DFT results

crystal & system & theory & remark & result \\
\hline
non-crystalline InGaZnO$_{4}$ formed by cooling at 3 kelvin per picosecond & O atom (neighbours Ga at 1.83 Å (which has 4 O), Ga at 1.85 Å (4 O), Zn at 1.97 Å (4 O)), no defects, quench #3, broadening = 1 eV, energy calibrated to expt. ZnO peak & r2SCAN with half a core hole & not checked against measurements; a learned potential made the glass & peak cross-section of the O K-edge absorption (1st of 3 peaks) 1.40 Mb; peak cross-section of the O K-edge absorption (2nd of 3 peaks) 1.11 Mb; peak cross-section of the O K-edge absorption (3rd of 3 peaks) 0.49 Mb \\
a-InGaZnO (In:Ga:Zn = 1:1:2) & O atom (neighbours Zn at 1.96 Å (which has 4 O), In at 2.05 Å (4 O), In at 2.14 Å (5 O); 2.45 Å from the defect) at an O vacancy (charge +2; the missing O was bonded to 2 In and 1 Ga; nearest metals In at 2.2 Å, Ga at 2.5 Å, In at 2.5 Å, Zn at 3.4 Å and In at 3.9 Å), spectrum broadened by 1 eV, photon energies calibrated using the experimental ZnO peak & LAK with a full core hole on r2SCAN geometries & not checked against measurements; a learned potential made the glass; includes a lasting rearrangement of the glass & peak cross-section of the O K-edge absorption (1st of 2 peaks) 0.72 Mb; peak cross-section of the O K-edge absorption (2nd of 2 peaks) 0.87 Mb \\
amorphous In-Ga-Zn oxide (In:Ga:Zn = 4:1:1) & O atom (of a hydroxyl; neighbours Zn at 2.02 Å (which has 4 O), In at 2.25 Å (5 O), In at 2.40 Å (5 O); H at 0.992 Å; 0.99 Å from the defect) at interstitial H (charge +1; as a hydroxyl; nearest metals Zn at 2.5 Å, In at 2.6 Å, Ga at 2.6 Å, In at 2.7 Å and In at 3.0 Å), 1 eV broadening, energy scale calibrated to ZnO's measured peak & r2SCAN with half a core hole & not checked against measurements; a learned potential made the glass & peak cross-section of the O K-edge absorption (1st of 2 peaks) 1.01 Mb; peak cross-section of the O K-edge absorption (2nd of 2 peaks) 1.42 Mb \\
amorphous In-Ga oxide (In:Ga = 3:1) & O atom (neighbours Ga at 1.81 Å (which has 4 O), In at 2.12 Å (5 O), In at 2.16 Å (5 O); 3.39 Å from the defect) at an O vacancy (charge 0; the missing O was bonded to 4 In; nearest metals In at 1.9 Å, In at 2.1 Å, In at 2.3 Å, In at 3.0 Å and Ga at 3.2 Å), 1 eV broadening, energy scale calibrated to ZnO's measured peak & r2SCAN with half a core hole & not checked against measurements; a learned potential made the glass; it may ionize in a larger cell & peak cross-section of the O K-edge absorption (1st of 2 peaks) 1.08 Mb; peak cross-section of the O K-edge absorption (2nd of 2 peaks) 0.44 Mb \\
a-InGaZnO (In:Ga:Zn = 1:1:4) & O atom (neighbours Zn at 1.87 Å (which has 4 O), Zn at 2.07 Å (4 O), In at 2.10 Å (5 O), Zn at 2.44 Å (5 O); 3.99 Å from the defect) at an O vacancy (charge 0; the missing O was bonded to 1 Ga and 2 Zn; nearest metals Ga at 1.5 Å, Zn at 1.7 Å, Zn at 1.7 Å, Zn at 3.4 Å and Zn at 3.4 Å), spectrum broadened by 1 eV, photon energies calibrated using the experimental ZnO peak & LAK with a full core hole on r2SCAN geometries & not checked against measurements; a learned potential made the glass & peak cross-section of the O K-edge absorption (1st of 3 peaks) 0.77 Mb; peak cross-section of the O K-edge absorption (2nd of 3 peaks) 0.85 Mb; peak cross-section of the O K-edge absorption (3rd of 3 peaks) 0.69 Mb \\